Computed values

PBEsol run on single Rh adatom at an Sb-substituted A-type step of Rh(111), with every second edge atom replaced by Sb (remark: the adatom is metastable, as it's lower once it enters or rearranges the surface; the added element's arrangement is assumed) finished: distance to the nearest Rh atom at the step's foot = 2.53 Å, net Bader charge at the bottom of the step = -0.08 e, absolute Hirshfeld spin moment at the foot of the step = 0.00 Bohr magnetons